Computed values

DFT-PBE predicts that a nanosheet of HfS6Ti (-1% biaxial strain in its plane) has a computed smallest direct gap of 0.465 eV.
DFT-PBE predicts that HfNiPZr [P21/m] has a density of states within about 0.2 eV of the Fermi level of 0.732 states/eV per atom.